Hf8SbAs3 [Amm2]
functional: DFT (r2SCAN)
density of electronic states g(E) within roughly 0.4 eV on either side of the Fermi level: 0.512 states/eV per atom
formation energy referenced to the I4/mmm phases of Hf2As and Hf2Sb: 25.07 meV atom⁻¹

Nb2IrRh [P4/mmm], neutral Nb-on-Ir antisite, 32-atom cell
functional: r²SCAN+D3(BJ)+SOC
density of electronic states g(E) within roughly 0.4 eV on either side of the Fermi level: 0.732 states/eV per atom

4H(a)-tantalum(IV) selenide
functional: OFR2
density of electronic states g(E) within roughly 0.4 eV on either side of the Fermi level: 0.663 states/eV per atom

MgYCu4 [F-43m]
functional: r²SCAN-L
density of electronic states g(E) within roughly 0.4 eV on either side of the Fermi level: 0.454 states/eV per atom